DFT results

formula  space group  system  functional  remark  result
ZrTi2SSe5  P3m1, No. 156  neutral S-on-Se antisite defect (site 4 of 5), 36 atoms per supercell  GFN1-xTB (tight binding)  -  DOS near EF (about ±0.4 eV) 0.782 states/eV per atom
RuPt  P-6m2  (11-20) surface, 9.6 Å film  DFT (PBEsol)  -  surface formation energy 2.7 J/m2
(11-20) Sn2GeSi surface  R3m, No. 160  film thickness: 4.3 Å, termination: H  DFT (PBEsol)  -  ionization potential (IP) 5.0 eV
(11-20) Zn4CdS4Se surface  R3m, No. 160  film 5.9 angstroms in thickness  DFT (PBE)  -  electron affinity χ 3.8 eV
(110) CsCl-type AgSc surface  -  film 14.4 angstroms in thickness  DFT (LDA)  -  DOS near EF (about ±0.2 eV) 1.049 states/eV per atom
Al6TiPt2  C2/m, No. 12  Pb substitutional on Al (4-fold site), 1 out of 24  DFT (r2SCAN)  doubtful: it includes the strain energy of another functional's geometry  substitution energy 2.1 eV
In3Sb3SeTe2S6  Cm, No. 8  -  MS2  doubtful: it includes the strain energy of another functional's geometry  heat of formation -0.3 eV atom⁻¹
(111) vacancy-ordered double perovskite rubidium hexaiodoplatinate surface  -  film 12.9 angstroms in thickness  HSE06@PBE  -  electron affinity χ 4.7 eV
Hg2ZnS2Se  P3m1  (11-20) surface, 4.2 Å film  r2SCAN+D3(BJ)-ATM  -  ionization potential (IP) 6.0 eV
(11-20) GeSiC surface  P3m1, No. 156  film 9.9 angstroms in thickness  DFT (LDA)  -  DOS near EF (about ±0.2 eV) 0.256 states/eV per atom
(001) SnHfO4 surface  P21/c, No. 14  film 5.3 angstroms in thickness  PBE0@PBE  -  theoretical bandgap 5.0 eV
(110) Al2CoRh surface  P4/mmm, No. 123  film 8.3 angstroms in thickness  DFT (PBE)  -  DOS near EF (about ±0.2 eV) 0.503 states/eV per atom; spin polarisation of the electronic states near the Fermi level -19.27 %; max. atomic spin moment ms 0.473 Bohr magnetons
PtTe  R-3m, No. 166  two-dimensional crystal, 1 monolayer  rev-vdW-DF2  -  heat of formation -0.2 eV atom⁻¹
(010) Ge2BiSbTe5 surface  Cm, No. 8  film 6.1 angstroms in thickness  hybrid DFT (HSE06)  -  theoretical bandgap 0.9 eV
(100) SnGa surface  I-4m2, No. 119  film 11.1 angstroms in thickness  DFT (LDA)  -  theoretical bandgap 0.0 eV
CuLiAg2Lu4S8  Cm, No. 8  -  DFT (PBE)  doubtful: it includes the strain energy of another functional's geometry  heat of formation -1.4 eV atom⁻¹